Within PBE, beryllium mercury sulfide (BeHg₃S₄) (P-43m, #215) is found to have a mh* (harmonic average over directions) of 0.888 m0.

strontium magnesium nitride (SrMg₂N₂) (P-3m1, #164) (-0.8% (0001) biaxial strain) was studied in LDA, where its mh* (harmonic average over directions) equals 0.509 m0, its energy relative to the unstrained structure equals 1.387 meV atom⁻¹ and its average in-plane normal stress (+ tensile, − compressive) equals -1.951 GPa.

Within PBEsol, Ga2InP3 (P3m1) is found to have a mh* (harmonic average over directions) of 0.195 m0, a Hill-averaged shear modulus GH of 43.62 GPa, a Young's modulus (Voigt–Reuss–Hill average) of 110.0 GPa, a single-crystal elastic constant C11 of 140.4 GPa and a single-crystal elastic constant C12 of 46.28 GPa.

gallium aluminum nitride (Ga₂AlN₃) (I-4m2, #119) was studied in LDA, where its mh* (harmonic average over directions) equals 0.478 m0.

NaCl-type SrTe (+0.8% (001) biaxial strain) was studied in PBEsol, where its mh* (harmonic average over directions) equals 0.327 m0, its energy relative to the unstrained structure equals 1.243 meV atom⁻¹ and its average in-plane normal stress (+ tensile, − compressive) equals 0.714 GPa.

Within PBEsol, CdP₂O₆ (P-31m, #162) (remark: doubtful) is found to have a mh* (harmonic average over directions) of 1.357 m0.

rock salt CaS (+2% uniaxial strain parallel to [001]) was studied in PBEsol, where its mh* (harmonic average over directions) equals 0.478 m0, its Hill-averaged shear modulus GH equals 40.73 GPa, its Young's modulus (Voigt–Reuss–Hill average) equals 99.01 GPa, its energy relative to the unstrained structure equals 3.361 meV atom⁻¹ and its uniaxial stress (tension positive) equals 2.335 GPa.

TlYTe2 (R-3m) was studied in PBEsol (remark: doubtful: the gap is so narrow that the bands may be inverted), where its mh* (harmonic average over directions) equals 0.177 m0.